Simulation summary

thermal ALD of Ir on Ir(111) from Ir(MeCp)(chd), then O3, doses: 10 Pa for 2 s then 100 Pa for 10 s, with 5 s purges, chd: 1,3-cyclohexadiene; a mean-field microkinetic model on rev-vdW-DF2 (worse than guessing on published processes) (remark: this model missed its lab check; the model has no sink for the precursor's carbon, so any that stays limits growth; saturation is unsure, as dense layers rebuild the surface; no growth of Ir; that may be false, as this functional puts deposition too far uphill); net Ir growth per cycle (400 °C): 0.00 atoms/nm²